{"compound": "ordered In0.4Al0.6N", "space_group": "R-3m, rhombohedral", "system": "under uniaxial strain of +1% in the [11-20] direction", "method": "DFT-r2SCAN", "strain energy [meV atom⁻¹]": 1.071, "uniaxial stress (+ tensile, − compressive) [GPa]": 3.624}
{"compound": "LaPdGe2Si", "space_group": "I4mm, tetragonal", "system": "+2% biaxial strain parallel to (100)", "method": "DFT (LDA)", "remark": "doubtful", "strain energy [meV atom⁻¹]": 6.007}
{"compound": "LiTlCl2", "space_group": "Cmcm, orthorhombic", "system": "-1.5% biaxial strain parallel to (010)", "method": "CHGNet 0.3.0 (machine-learned potential)", "strain energy [meV atom⁻¹]": 0.643, "average in-plane stress (σ_xx + σ_yy)/2 (tensile > 0) [GPa]": -0.262}
{"compound": "Th2NAsO", "space_group": "P3m1, trigonal", "system": "+1.5% biaxial strain parallel to (0001)", "method": "PET-MAD-S 1.6 (machine-learned potential)", "strain energy [meV atom⁻¹]": 5.476, "average in-plane stress (σ_xx + σ_yy)/2 (tensile > 0) [GPa]": 2.880}
{"compound": "CaWO4 (calcium tungstate)", "space_group": "P2/c, monoclinic", "system": "+0.8% biaxial strain parallel to (100)", "method": "DFT-r2SCAN", "strain energy [meV atom⁻¹]": 0.909, "average in-plane stress (σ_xx + σ_yy)/2 (tensile > 0) [GPa]": 1.399}
{"compound": "TaAu", "space_group": "P4/nmm, tetragonal", "system": "+2.4% strain along [100], no Poisson relaxation", "method": "PET-OMAD-S (machine-learned potential)", "strain energy [meV atom⁻¹]": 7.718, "uniaxial stress (+ tensile, − compressive) [GPa]": 5.544}
{"compound": "SrMg2Ti2O7", "space_group": "Imm2, orthorhombic", "system": "-3% strain along [100], no Poisson relaxation", "method": "MACE-MPA-0 (machine-learned potential)", "strain energy [meV atom⁻¹]": 9.124, "uniaxial stress (+ tensile, − compressive) [GPa]": -8.764}
{"compound": "2H-silver aluminate", "system": "under uniaxial strain of +2.25% in the [1-100] direction", "method": "DFT-r2SCAN", "strain energy [meV atom⁻¹]": 4.593, "uniaxial stress (+ tensile, − compressive) [GPa]": 6.105}